formula  symmetry  functional  result
ScZr2Ni4Ge2Si2  #71  DFT (r2SCAN)  interband ε2 (3 eV) 15; interband ε2 (5 eV) 11
SrCu2Al2  #139  DFT (r2SCAN)  interband ε2 (3 eV) 7.5; interband ε2 (5 eV) 4.5
PtIn5  #140  DFT (r2SCAN)  interband ε2 (0.5 eV) 50; interband ε2 (0.75 eV) 67; interband ε2 (1 eV) 65; interband ε2 (1.25 eV) 58; interband ε2 (1.5 eV) 56; interband ε2 (2 eV) 39
Hf4PdCuP2  Pm  DFT (r2SCAN)  interband ε2 (0.5 eV) 60; interband ε2 (0.75 eV) 41; interband ε2 (1 eV) 31; interband ε2 (1.25 eV) 21; interband ε2 (1.5 eV) 16; interband ε2 (2 eV) 14
Pd2SbTe2  C2/m  DFT (r2SCAN)  interband ε2 (0.5 eV) 64; interband ε2 (0.75 eV) 50; interband ε2 (1 eV) 39; interband ε2 (1.25 eV) 36; interband ε2 (1.5 eV) 31; interband ε2 (2 eV) 20
Ag4SiTe5  #79  r2SCAN+rVV10  interband ε2 (0.5 eV) 72; interband ε2 (0.75 eV) 50; interband ε2 (1 eV) 29; interband ε2 (1.25 eV) 18; interband ε2 (1.5 eV) 11; interband ε2 (2 eV) 8.3
NiRhZn6  #69  DFT (r2SCAN)  interband ε2 (3 eV) 12; interband ε2 (5 eV) 8.9
Ti2CoPt  #123  DFT (r2SCAN)  interband ε2 (3 eV) 18; interband ε2 (5 eV) 11